Simulation summary

| Formula | Symmetry | Theory | Calculated Eg [eV] |
|---|---|---|---|
| MgAl2SiN4 | I-42m | HSE06 | 4.49 |
| CaInSb | P4/nmm | HSE06 with spin-orbit coupling | 0.00 |